{"formula": "Ge3Si", "sg": "P3m1", "xc": "revPBE", "computed HOMO-LUMO gap [eV]": 0.020}
{"formula": "MoReS3Se", "sg": "Pm, no. 6", "xc": "PET-MAD-S 1.6 (machine-learned potential)", "remark": "doubtful: it includes the strain energy of another functional's geometry", "formation energy [eV per atom]": -0.6}
{"formula": "BN (boron nitride)", "case": "substitutional O impurity at the N site (O_N) in a sheet, 1 in 16", "xc": "r2SCAN", "vacuum work function [eV]": 1.1}
{"formula": "(001) GeSiTi surface", "sg": "P2/c, no. 13", "case": "12.0 Å film", "xc": "PBEsol", "mean distance to the closest neighbouring atom [Å]": 2.528, "film thickness t from the outermost nuclear positions [Å]": 11.15, "shortest interatomic distance [Å]": 2.452}
{"formula": "CdIn2S2Se2", "sg": "C2, no. 5", "xc": "r2SCAN", "density ρ [g/cm^3]": 4.817, "mean distance to the closest neighbouring atom [Å]": 2.528, "cell length a [Å]": 8.187, "cell parameter along the b axis [Å]": 11.38, "unit-cell parameter c [Å]": 5.812, "conventional-cell β [degrees]": 134.1}
{"formula": "(11-20) AsBrCrCu surface", "sg": "R3m, no. 160", "case": "7.4 Å film", "xc": "PBE", "largest single-site spin moment (m_max) [μ_B]": 3.031}
{"formula": "(001) O3PdSr2 surface", "sg": "Immm, no. 71", "case": "6.4 Å film", "xc": "PBE", "computed band gap [eV]": 0.3}
{"formula": "(11-20) ordered Ga0.5Al0.5P surface", "sg": "P3m1, no. 156", "case": "9.7 Å film", "xc": "PBE", "surface energy σ [J/m^2]": 0.7}